trigonal Mo2Ru2CN3 (P3m1) (at 12 GPa) was studied in LDA, where its average DOS within approximately ±0.2 eV of the Fermi level equals 0.816 states/eV per atom. cubic PZT 50/50 (Pb2ZrTiO6) (Fm-3m) was studied in SevenNet-l3i5 (machine-learned potential) (remark: without LO-TO splitting), where its top zone-centre optical mode equals 800 1/cm.